Simulation summary

| Compound | Symmetry | Case | observed | Method | Remark | Result |
|---|---|---|---|---|---|---|
| tetragonal AgIn5 | I4/mcm | - | - | MS1 | doubtful: it includes the strain energy of another functional's geometry | formation enthalpy -0.01 eV atom⁻¹ |
| tetragonal Pb4HgSe5 | I4/mmm | - | - | GFN1-xTB (tight binding) | - | bulk modulus 88 GPa |
| trigonal MoAl5 | P321 | - | - | PET-OMAD-S (machine-learned potential) | - | formation enthalpy -0.23 eV atom⁻¹ |
| cubic PtN2 | Pa-3 | (001)-plane biaxial strain: -0.8% | - | PBEsol | - | strain energy Es 3.613 meV/atom; average in-plane normal stress (+ tensile, − compressive) -7.266 GPa |
| triclinic Mg4Sn3GeAs8 | P1 | uniaxially strained by +2% along [001] | - | mBEEF | - | calculated min. direct gap 1.059 eV |
| A15 V3Ir | Pm-3n | +4.5% shear strain between [110] and [001] | - | r2SCAN | - | strain energy Es 9.658 meV/atom; tangential stress 5.042 GPa |
| A15 Nb3Ge | - | - | band gap = 0 eV (A15, a metal, no gap) | LDA (VWN) | - | calculated band gap 0.00 eV |
| monoclinic Y2TaNbO8 | P2 | - | - | SevenNet-0 (machine-learned potential) | - | wavenumber of the lowest-lying optical phonon at the Brillouin zone centre (negative if imaginary) 110.5 cm^-1 |
| spinel NiCo2S4 | - | (001)-plane biaxial strain: -3% | - | revTPSS | - | density of states within about 0.4 eV of the Fermi energy 0.514 states/eV per atom |
| monoclinic Cu2Mn2TeO6 | C2/m | - | - | PBEsol+DMFT | not the ground state | largest local d moment surviving at long times in the paramagnet 3.913 μ_B; maximum short-time (τ = 0) d-shell moment 3.983 μ_B |
| tetragonal KNbO3 | - | - | - | HSE06 | doubtful | reciprocal of the direction-averaged inverse hole effective mass 1.417 m_e |
| monoclinic AgCdAlTe3 | Cm | (001)-plane biaxial strain: +0.8% | - | r2SCAN | - | calculated band gap 0.88 eV |